delafossite CuInO2 [R-3m] | HSE06 | calculated VBM–CBM gap: 1.70 eV
V2CoIrSi2 [P-4m2], +1% uniaxial strain along [110] | HSE06 | calculated VBM–CBM gap: 1.21 eV